{"formula": "rock-salt SrSe", "sg": "Fm-3m, #225", "case": "-0.75% uniaxial deformation along [001]", "xc": "WC", "hole mass (harmonic mean over directions) [m_e]": 0.402}
{"formula": "w-BN", "sg": "P63mc", "case": "at 4 GPa", "xc": "HSE06@PBE", "theoretical band gap [eV]": 6.55, "experiment": "BN (phase not stated) at ambient pressure: band gap 6.0 eV (indirect)"}